Calculated properties

NaO (Immm), (010) surface, 4.8 Å film by PBEsol => surface energy 0.4 J/m²
Ga2Al2As3Sb (P3m1, No. 156), substitutional silicon on the aluminum site (site 2 of 2), 1 in every 8 substituted by r2SCAN => ΔE_sub 2.0 eV